Calculated properties

formula & symmetry & system & theory & remark & result \\
\hline
Cd3Sn2Se4Te & R3m, rhombohedral & on the lattice of Pb3Sn2Se4Te & PBEsol & doubtful & density of states within about 0.2 eV of the Fermi energy 0.133 states/eV per atom \\
HfTi2Ag2NiAl3 & Amm2, orthorhombic & - & PBEsol & - & density of states within about 0.2 eV of the Fermi energy 0.660 states/eV per atom; G_Hill 50.64 GPa; E_Hill 134.6 GPa; ν_H 0.328; polycrystalline P-wave velocity 5.223 km s⁻¹; aggregate shear-wave velocity V_S 2.640 km s⁻¹ \\
Sr2Sc & R-3m, rhombohedral & - & OFR2 & - & density of states within about 0.2 eV of the Fermi energy 2.353 states/eV per atom; mean magnitude of the group velocity on the Fermi surface 1.276 10⁵ m/s \\
nickel disilicide & Fm-3m, cubic & -2.25% biaxial strain in the (110) plane, other dimensions held & WC & - & density of states within about 0.2 eV of the Fermi energy 0.292 states/eV per atom; mean magnitude of the group velocity on the Fermi surface 6.195 10⁵ m/s \\
BaAl & Cmcm, orthorhombic & - & r2SCAN & - & density of states within about 0.2 eV of the Fermi energy 1.159 states/eV per atom; mean magnitude of the group velocity on the Fermi surface 2.825 10⁵ m/s \\
titanium(IV) selenide & P42/mnm, tetragonal & - & HSE06 & - & density of states within about 0.2 eV of the Fermi energy 0.051 states/eV per atom \\
BaPtTe & P-6m2, hexagonal & - & optB86b-vdW & - & density of states within about 0.2 eV of the Fermi energy 0.119 states/eV per atom \\
Ca2Au & Cmce & +0.5% uniaxial strain along [100] & PBEsol & - & density of states within about 0.2 eV of the Fermi energy 0.788 states/eV per atom; strain-induced change in total energy -0.022 meV atom⁻¹; uniaxial stress (+ tensile, − compressive) 0.086 GPa \\
Zr3Cu4Ga2 & P-62m & - & MS-B86bl & - & density of states within about 0.2 eV of the Fermi energy 0.566 states/eV per atom \\
Zr2SSeTe2 & P3m1, trigonal & -0.8% uniaxial strain along [11-20] & LDA & - & density of states within about 0.2 eV of the Fermi energy 0.432 states/eV per atom \\
ZrCuAg2 & I-4m2, tetragonal & - & HSE12s & - & density of states within about 0.2 eV of the Fermi energy 0.737 states/eV per atom; mean magnitude of the group velocity on the Fermi surface 4.434 10⁵ m/s \\
HfTaZrSi6 & P2, monoclinic & on the lattice of HfTaVSi6 & r2SCAN+D3(BJ) & - & density of states within about 0.2 eV of the Fermi energy 0.231 states/eV per atom \\
MgNi2Al & P4/mmm, tetragonal & - & LDA & - & density of states within about 0.2 eV of the Fermi energy 0.512 states/eV per atom; mean magnitude of the group velocity on the Fermi surface 5.404 10⁵ m/s \\
ReRh3 & P63/mmc, hexagonal & - & PBEsol & - & density of states within about 0.2 eV of the Fermi energy 1.094 states/eV per atom \\
yttrium diboride & I4/mmm, tetragonal & - & HSE06 & - & density of states within about 0.2 eV of the Fermi energy 0.450 states/eV per atom; mean magnitude of the group velocity on the Fermi surface 6.292 10⁵ m/s \\
SrAuSn & P63/mmc, hexagonal & - & HSE06 & - & density of states within about 0.2 eV of the Fermi energy 0.750 states/eV per atom \\
V3O4 & I4/mmm, tetragonal & - & PBEsol & doubtful & density of states within about 0.2 eV of the Fermi energy 0.774 states/eV per atom; electron spin polarization in an energy window around E_F 28.08 %; maximum local spin moment 1.226 μB \\
MgIr2In & P4/mmm, tetragonal & - & HISS+SOC & - & density of states within about 0.2 eV of the Fermi energy 0.207 states/eV per atom; mean magnitude of the group velocity on the Fermi surface 10.30 10⁵ m/s \\
CaGeO & P4/nmm, tetragonal & on the lattice of CaGeN & LDA & - & density of states within about 0.2 eV of the Fermi energy 0.263 states/eV per atom \\
NiAl4 & R-3m, rhombohedral & - & HSE06 & - & density of states within about 0.2 eV of the Fermi energy 0.316 states/eV per atom \\
Sc3RhNi2 & P4/mmm, tetragonal & - & PBEsol & - & density of states within about 0.2 eV of the Fermi energy 0.578 states/eV per atom \\
YZnSn2 & P4/nmm, tetragonal & +1% biaxial strain in the (001) plane, other dimensions held & HSE06 & - & density of states within about 0.2 eV of the Fermi energy 0.361 states/eV per atom; strain-induced change in total energy 2.089 meV atom⁻¹; average in-plane normal stress (+ tensile, − compressive) 1.550 GPa \\
Mg4ScAg & P4/mmm & - & HSE06 & - & density of states within about 0.2 eV of the Fermi energy 0.440 states/eV per atom \\
PtInF6 & C2/m, monoclinic & - & optB88-vdW & doubtful: the average over energy may be far from the value at the Fermi level itself, and can even change the other way & density of states within about 0.2 eV of the Fermi energy 0.557 states/eV per atom \\